Calculated properties

DD-RSH-CAM predicts that a sodium dopant on a hafnium site (Na_{Hf}) in ordered Hf0.5Zr0.5O2 (space group Cmmm, No. 65) has a Δr(Na) from the lattice site, q = +1 of 0.29 Å.